Simulation summary

formula	space group	theory	remark	result
tetragonal Co1 Ir4 V5	P4/mmm, tetragonal	DFT-r2SCAN	-	unscreened Drude ħω_p 5.13 eV; minimum unscreened plasma energy over polarizations 2.88 eV; lowest-energy plasmon 12.87 eV; solar energy absorption of an opaque layer 38 %; T_vis of a 10 nm film 12 %; hyperbolic window width 0.00 eV
tetragonal ordered La3In0.8Ga0.2	P4/mmm, tetragonal	DFT-r2SCAN	-	magnetic moment per atom 0.2 μB per atom
trigonal Fe1 H6 Mn1 Rb2	P-3m1, trigonal	DFT-r2SCAN	-	formation energy from the elements -0.2 eV per atom
InNpO4	Cmmm	DFT-r2SCAN	-	hole eff. mass (c direction) 4.9 m0
Cs3La2TbTe6	C2/m	r²SCAN+rVV10	-	conduction-band effective mass 0.53 m0
orthorhombic Ge7 La3 Ni2	Cmmm, orthorhombic	DFT-r2SCAN	-	number of electrons in occupied 4s states per Ge atom 1.4; band center ε_4s − EF of occupied Ge states -8.40 eV; number of electrons in occupied 4p states per Ge atom 2.7; band center ε_4p − EF of occupied Ge states -2.90 eV
monoclinic Ge2 Mg8 Pt1	C2/m, monoclinic	DFT-r2SCAN	metallic, and in good metals electrons carry most of the heat	B/G ratio 2.12; vl 4.68 km s⁻¹; transverse wave speed cT 2.52 km s⁻¹; vm 2.81 km s⁻¹; Debye characteristic temperature 310 K; minimal lattice thermal conductivity (k_min) 0.74 W/(m·K)
orthorhombic Ag4 Al3 Y2	Fmmm, orthorhombic	DFT-r2SCAN	-	CIE 1976 lightness 80; CIE 1976 a* coordinate -2; b* value 1; chroma in the CIE L*a*b* colour space 2
monoclinic Ag6 Al5 Zn1	C2/m, monoclinic	DFT-r2SCAN	-	reflectivity for light of wavelength 450 nm 73 %; reflectivity for light of wavelength 550 nm 71 %; reflectivity for light of wavelength 633 nm 69 %; reflectivity for light of wavelength 650 nm 69 %
cubic Ag1 La1 Sn1 Y1	F-43m, cubic	DFT-r2SCAN	-	nearest-neighbour La–Sn distance 3.29 Å; nearest-neighbour Y–Ag distance 3.29 Å
Mn2Pd4GaSn	R-3m	DFT-r2SCAN	-	Vzz at the Mn nucleus 0.53 ×10²¹ V/m²; quadrupole asymmetry parameter for manganese 0.00; magnitude of the Mn quadrupole coupling constant 4.25 MHz; maximum manganese nuclear quadrupole resonance (NQR) frequency 1.27 MHz; Vzz at the Ga nucleus -0.82 ×10²¹ V/m²; quadrupole asymmetry parameter for gallium 0.00
tetragonal Ag1 F6 Tl2 Zn1	I4/mmm, tetragonal	DFT-r2SCAN	-	nearest-neighbour Zn–F distance 1.96 Å; nearest-neighbour Ag–F distance 2.11 Å; nearest-neighbour Tl–F distance 2.96 Å